Within DFT-PBE, EuPb₃Te₄ (Pm3̄m) is found to have a heat of formation of -0.73 eV per atom. The (110) surface of beta-LiPb (Pm-3m) (22.7 Å film) was studied in DFT-PBE, where its electron work function equals 3.60 eV. Fe3Co5 (Amm2) was studied in LAK, where its mean density of states in a window of roughly ±0.4 eV centred on EF equals 0.788 states/eV per atom, its spin polarization near the Fermi level equals -73.00 % and its largest on-site spin moment equals 2.871 μ_B. wurtzite AlN (P63mc) was studied in PBE+D4, where its theoretical energy band gap equals 4.13 eV. Experimentally, it has a band gap of 6.0 eV (direct). Within DFT-PBEsol, SnSi₅ (Imm2) is found to have a heat of formation of 0.07 eV per atom. YScN₂ (C2/m) was studied in SevenNet-0 (machine-learned potential), where its bulk modulus K equals 184 GPa. the FeNiZnSn(110) surface (P4mm) (4.3 Å thick film) was studied in WC, where its mean density of states in a window of roughly ±0.2 eV centred on EF equals 0.807 states/eV per atom, its spin polarization near the Fermi level equals -30.02 % and its largest on-site spin moment equals 2.630 μ_B. Within DFT-PBE, the (10-10) surface of Cd3Hg3S3TeSe2 (P31m) (19.3 Å film) is found to have a valence band maximum below the vacuum level of 5.37 eV.